DFT results

[r²SCAN] B incorporated in place of trivalent Si (bonded to three O) near the interface between SiO₂ and basal-plane 4H-SiC, 4.6 Å into the amorphous SiO2 from interface 1, the Si face, (0001), of 4H-SiC against SiO2 (remark: one site in one model; shallow levels aren't counted): charge state of lowest formation energy for E_F from E_v to E_c of 4H-SiC = 0.00 e